Q: What does r2SCAN+rVV10 give for Mg/Mo co-substituted Pca2₁ HfO$_2$ (Mg on 6.25% of cation sites, Mo on 6.25% of cation sites) (stress-free, one quasi-random Hf28Mg2Mo2O64 cell, uniform polarization reversal through the tetragonal structure) (remark: the tetragonal structure is distorted)?
A: The volume per cation site (TS) is 33.23 Å^3 and the computed E$_{gap}$ (at the transition state) is 2.5 eV.

Task: estimate the r2SCAN+rVV10 result for polar orthorhombic (Pca21) ZrO2 with Y on 6.25% of the cation sites and Nb on 6.25% of the cation sites (clamped to the polar phase's (001) plane at +2% biaxial strain, in its own lowest orientation, one quasi-random Zr28Y2Nb2O64 cell).
Answer: volume/cation 34.85 Å^3 and average in-plane normal stress, (σ$_1$ + σ$_2$)/2, tension positive 5.9 GPa

Q: What does r2SCAN+rVV10 give for antipolar orthorhombic (Pbca) ZrO2 with Ca on 6.25% of the cation sites and compensating vacancies on 3.12% of the O sites (clamped to the polar phase's (001) plane at +2% biaxial strain, in its own lowest orientation, one quasi-random Zr30Ca2O62 cell)?
A: The volume/cation is 34.46 Å^3 and the average in-plane normal stress, (σ$_1$ + σ$_2$)/2, tension positive is 4.2 GPa.

Task: estimate the r2SCAN+rVV10 result for scandium and tungsten co-doped ZrO$_2$, antipolar orthorhombic phase (Pbca), at 12.5% and 6.25% of cation sites, respectively (stress-free, one quasi-random Zr26Sc4W2O64 cell).
Answer: volume/cation 33.26 Å^3

Task: estimate the r2SCAN+rVV10 result for vacancy-compensated HfO$_2$:Sr (space group Pca21, 6.25 at.% Sr on a cation basis, 3.12% of O sites empty, dopants filling neighboring cation planes ⊥ c in turn) (stress-free, Hf30Sr2O62 cell, uniform polarization reversal with the polar and spacer layers swapping roles).
Answer: volume per cation site (TS) 33.98 Å^3 and computed E$_{gap}$ (at the transition state) 4.4 eV

Task: estimate the r2SCAN+rVV10 result for B3-type GaN with Fe at 4.17% cation-site occupancy (stress-free, one quasi-random Ga46Fe2N48 cell).
Answer: volume/cation 22.65 Å^3 and N↑ − N↓ spin moment per cell, starting from parallel spins 10 μB

Task: estimate the r2SCAN+rVV10 result for (Ca, Zr) co-doped layered hexagonal Al$_{0.75}$Sc$_{0.25}$N with 8.33% Ca and 8.33% Zr on the cation sites, layers held flat (stress-free, one quasi-random Al28Sc12Zr4Ca4N48 cell).
Answer: volume/cation 23.12 Å^3 and c/a 1.253

Q: What does r2SCAN+rVV10 give for wurtzite BeO with Zn on 4.17% of the cation sites (stress-free, one quasi-random Be46Zn2O48 cell, uniform polarization reversal through the layered hexagonal structure)?
A: The volume per cation site (TS) is 16.37 Å^3, the c/a (TS) is 1.896 and the computed E$_{gap}$ (at the transition state) is 6.2 eV.

Task: estimate the r2SCAN+rVV10 result for polar orthorhombic (Pca21) Hf0.5Zr0.5O2 with Li on 6.25% of the cation sites and compensating vacancies on 4.69% of the O sites (stress-free, one quasi-random Hf15Zr15Li2O61 cell) (remark: the polar phase is strongly distorted).
Answer: volume/cation 33.45 Å^3 and average polar distortion amplitude per anion, measured from the fluorite positions 0.193 Å

Task: estimate the r2SCAN+rVV10 result for wurtzite GaN with 4.17% Zn and 4.17% Ge on the cation sublattice (stress-free, one quasi-random Ga44Zn2Ge2N48 cell, lowest unconstrained path found for polarization reversal in 48 formula units).
Answer: volume per cation site (TS) 23.18 Å^3, c/a (TS) 1.647 and computed E$_{gap}$ (at the transition state) 2.0 eV

Q: What does r2SCAN+rVV10 give for Sc-substituted Pbca HfO$_2$ (antipolar orthorhombic), Sc/(all cations) = 6.25%, compensating O vacancy site fraction = 1.56% (clamped to the polar phase's (111) plane at -1% biaxial strain, in its own lowest orientation, one quasi-random Hf30Sc2O63 cell)?
A: The volume/cation is 32.67 Å^3 and the average in-plane normal stress, (σ$_1$ + σ$_2$)/2, tension positive is -2.8 GPa.

Task: estimate the r2SCAN+rVV10 result for layered hexagonal (held flat) ZnO with Cd on 8.33% of the cation sites (clamped to the wurtzite phase's (0001) plane at -3% biaxial strain, one quasi-random Zn44Cd4O48 cell).
Answer: volume/cation 24.40 Å^3, c/a 1.787 and average in-plane normal stress, (σ$_1$ + σ$_2$)/2, tension positive -9.9 GPa

Task: estimate the r2SCAN+rVV10 result for La/Ta co-substituted Pca2₁ Hf$_{0.5}$Zr$_{0.5}$O$_2$ (La on 6.25% of cation sites, Ta on 6.25% of cation sites) ((001) film at 0% biaxial strain, one quasi-random Hf14Zr14La2Ta2O64 cell, uniform polarization reversal with oxygen crossing the cation planes, through Pbcm).
Answer: volume per cation site (TS) 33.47 Å^3 and computed E$_{gap}$ (at the transition state) 4.1 eV

Task: estimate the r2SCAN+rVV10 result for P42/nmc-phase HfO$_2$ whose cation sites are 12.5% Y and whose O sites are 3.12% vacant, the vacancies compensating the dopant (clamped to the polar phase's (001) plane at +2% biaxial strain, in its own lowest orientation, one quasi-random Hf28Y4O62 cell) (remark: the tetragonal cell is distorted, and is tetragonal only on average).
Answer: volume/cation 34.95 Å^3 and average in-plane normal stress, (σ$_1$ + σ$_2$)/2, tension positive 6.8 GPa

Q: What does r2SCAN+rVV10 give for rock salt Al0.75Sc0.25N with As on 8.33% of the anion sites (stress-free, one quasi-random Al36Sc12N44As4 cell)?
A: The volume/cation is 20.32 Å^3.

Task: estimate the r2SCAN+rVV10 result for polar orthorhombic (Pca21) Hf0.5Zr0.5O2 with uncompensated vacancies on 3.12% of the O sites (clamped to the polar phase's (111) plane at 0% biaxial strain, in its own lowest orientation, one quasi-random Hf16Zr16O62 cell).
Answer: volume/cation 33.37 Å^3 and average in-plane normal stress, (σ$_1$ + σ$_2$)/2, tension positive 0.1 GPa

Q: What does r2SCAN+rVV10 give for antipolar orthorhombic (Pbca) Hf0.5Zr0.5O2 with Mg on 6.25% of the cation sites and Ta on 12.5% of the cation sites (stress-free, one quasi-random Hf13Zr13Ta4Mg2O64 cell)?
A: The volume/cation is 32.79 Å^3.

Task: estimate the r2SCAN+rVV10 result for polar orthorhombic (Pca21) ZrO2 with Er on 6.25% of the cation sites and compensating vacancies on 1.56% of the O sites ((001) film at 0% biaxial strain, one quasi-random Zr30Er2O63 cell, uniform polarization reversal with the polar and spacer layers swapping roles) (remark: 4f levels left out).
Answer: volume per cation site (TS) 34.25 Å^3 and computed E$_{gap}$ (at the transition state) 4.0 eV

Task: estimate the r2SCAN+rVV10 result for polar orthorhombic (Pca21) Hf$_{0.5}$Zr$_{0.5}$O$_2$ with Gd on 12.5% of the cation sites and F on 6.25% of the anion sites (stress-free, one quasi-random Hf14Zr14Gd4O60F4 cell, uniform polarization reversal with the polar and spacer layers swapping roles) (remark: 4f levels left out).
Answer: volume per cation site (TS) 34.73 Å^3 and computed E$_{gap}$ (at the transition state) 4.6 eV

Task: estimate the r2SCAN+rVV10 result for wurtzite AlN with 8.33% Li and 8.33% V on the cation sublattice (stress-free, one quasi-random Al40Li4V4N48 cell, lowest unconstrained path found for polarization reversal in 48 formula units) (remark: an electronic state is unsure).
Answer: volume per cation site (TS) 21.33 Å^3 and c/a (TS) 1.584

Task: estimate the r2SCAN+rVV10 result for wurtzite ZnS doped with 8.33% Ca on the cation sites (stress-free, one quasi-random Zn44Ca4S48 cell).
Answer: volume/cation 40.23 Å^3, c/a 1.621 and mean u parameter 0.3775

Q: What does r2SCAN+rVV10 give for wurtzite AlN with Sr on 25% of the cation sites and Zr on 25% of the cation sites (stress-free, one quasi-random Al24Sr12Zr12N48 cell, uniform polarization reversal through the layered hexagonal structure)?
A: The volume per cation site (TS) is 27.01 Å^3, the c/a (TS) is 1.222 and the computed E$_{gap}$ (at the transition state) is 1.3 eV.

Task: estimate the r2SCAN+rVV10 result for polar orthorhombic HfO$_2$ (space group 29) with cation-site Gd at 6.25% and compensating O vacancies on 1.56% of the O sublattice ((111) film at -1% biaxial strain, one quasi-random Hf30Gd2O63 cell, uniform polarization reversal through the tetragonal structure) (remark: 4f levels left out).
Answer: volume per cation site (TS) 33.33 Å^3 and computed E$_{gap}$ (at the transition state) 4.2 eV

Q: What does r2SCAN+rVV10 give for polar orthorhombic (Pca21) ZrO2 with La on 12.5% of the cation sites and compensating vacancies on 3.12% of the O sites (clamped to the polar phase's (001) plane at +2% biaxial strain, in its own lowest orientation, one quasi-random Zr28La4O62 cell) (remark: the best-oriented polar phase is strongly distorted)?
A: The volume/cation is 35.90 Å^3 and the average in-plane normal stress, (σ$_1$ + σ$_2$)/2, tension positive is 4.2 GPa.